Calculated properties

According to r2SCAN on HSE06 geometries, silver substituting for hafnium in monoclinic HfO2 (charge -2, spin 1/2, about C1 symmetry, nucleus: Ag with 4 O at 2.06 to 2.23 Å, part of the defect and with the most spin) (remark: transition-metal guests' couplings missed their lab check; the orbital term is left out, and may be large) has a ¹⁰⁷Ag isotropic hyperfine parameter A_iso of 112 MHz and an anisotropic ¹⁰⁷Ag hyperfine constant b (A_∥ = a + 2b) of 31.8 MHz.
At the r2SCAN on HSE06 geometries level, the silver-lithium pair (Ag(Zn)–Li(Zn)) in B4 ZnO (charge -1, spin 1/2, about Cs symmetry, nucleus: Ag with 4 O at 2.02 to 2.31 Å, part of the defect and with the most spin) (remark: transition-metal guests' couplings missed their lab check; the orbital term is left out, and may be large) shows a ¹⁰⁷Ag isotropic hyperfine parameter A_iso of -23.1 MHz and an anisotropic ¹⁰⁷Ag hyperfine constant b (A_∥ = a + 2b) of -24.1 MHz.